{"formula": "tetragonal Co₅Zn₂AlB₂", "sg": "P4/mbm", "xc": "r²SCAN", "average QTAIM charge of Co [e]": -0.48, "average QTAIM charge of Zn [e]": 0.53, "average QTAIM charge of Al [e]": 1.94, "average QTAIM charge of B [e]": -0.29}
{"formula": "orthorhombic V₃Ru₄Ga", "sg": "Pmmm", "xc": "r²SCAN", "unscreened free-carrier plasma energy ħω_p [eV]": 3.98, "minimum unscreened plasma energy over polarizations [eV]": 2.36, "energy of the lowest-lying plasmon [eV]": 15.53, "solar absorptivity of the opaque material [%]": 39, "T_vis of a 10 nm film [%]": 10, "spectral extent of optical hyperbolicity [eV]": 0.00}
{"formula": "Ag4AuBi", "sg": "Pmma", "xc": "r²SCAN", "atomic volume [Å³ per atom]": 20.3}
{"formula": "cubic perovskite CsCdBr3", "sg": "Pm-3m", "xc": "r2SCAN+rVV10", "cesium electric field gradient (Vzz) [×10²¹ V/m²]": 0.00, "cadmium electric field gradient (Vzz) [×10²¹ V/m²]": 0.00, "bromine electric field gradient (Vzz) [×10²¹ V/m²]": 27.7, "EFG asymmetry parameter η at the Br site": 0.00, "magnitude of e²qQ/h at the Br site [MHz]": 207, "highest NQR transition frequency for Br [MHz]": 103}
{"formula": "orthorhombic Sr₃Zn₄Ge₄", "sg": "Immm", "xc": "r²SCAN", "absorptive part ε2 of the interband dielectric function averaged from 800 to 2500 nm": 17}
{"formula": "triclinic AgMnF₆", "sg": "P1̄", "xc": "r2SCAN+U", "silver electric field gradient (Vzz) [×10²¹ V/m²]": -23.8, "EFG asymmetry parameter η at the Ag site": 0.13, "manganese electric field gradient (Vzz) [×10²¹ V/m²]": -5.68, "EFG asymmetry parameter η at the Mn site": 0.05, "magnitude of e²qQ/h at the Mn site [MHz]": 45.4, "highest NQR transition frequency for Mn [MHz]": 13.6}
{"formula": "rhombohedral BiCuF₆", "sg": "R3̄", "xc": "r2SCAN shifted to the HSE06 gap", "refractive index perpendicular to the c axis at 589 nm": 2.48, "refractive index at 589 nm for light polarized along c": 2.60}
{"formula": "rhombohedral Li₃Sc₃HfSe₈", "sg": "R3̄m", "xc": "r²SCAN", "formation energy from the elements [eV per atom]": -1.77}
{"formula": "tetragonal ScPtIn₅", "sg": "P4/mmm", "xc": "r²SCAN", "L* value": 83, "a* (CIELAB colour)": -1, "CIE b*": 5, "chroma in the CIE L*a*b* colour space": 5}
{"formula": "rhombohedral Ba₂Pd₂Ga", "sg": "R3̄m", "xc": "r2SCAN+rVV10", "reflectivity at 450 nm [%]": 42, "reflectivity at 550 nm [%]": 42, "reflectivity at 633 nm [%]": 45, "reflectivity at 650 nm [%]": 48}
{"formula": "cubic Fe₁₅Ir", "sg": "Pm3̄m", "xc": "r²SCAN", "unscreened free-carrier plasma energy ħω_p [eV]": 5.22, "negative of the ratio of the real to the imaginary part of the permittivity at 633 nm": 0.07, "solar absorptivity of the opaque material [%]": 39, "T_vis of a 10 nm film [%]": 24, "absorptive part ε2 of the interband dielectric function averaged from 800 to 2500 nm": 27}
{"formula": "orthorhombic Y₆Ir₅Au", "sg": "Immm", "xc": "r²SCAN", "formation energy from the elements [eV per atom]": -0.87}